Simulation summary

crystal & space group & system & functional & result \\
\hline
CrGeI$_4$ & P2/m & - & r2SCAN+rVV10 & modulus of rigidity 9 GPa; modulus of elasticity 24 GPa \\
filled skutterudite SrFe$_4$Sb$_{12}$ & - & - & r²SCAN & theoretical density 7.50 g/cm3; formation energy with respect to competing phases 41 meV atom⁻¹; energy of cohesion 3.10 eV per atom; DOS at E$_F$ 0.27 per eV per atom \\
Co$_3$P$_4$ & C2/m & - & r2SCAN+rVV10 & theoretical density 5.95 g/cm3; energy of cohesion 4.62 eV per atom; DOS at E$_F$ 0.324 per eV per atom \\
MnFe$_2$ & Fd$\bar{3}$m & (331) facet & r²SCAN & work function 4.0 eV \\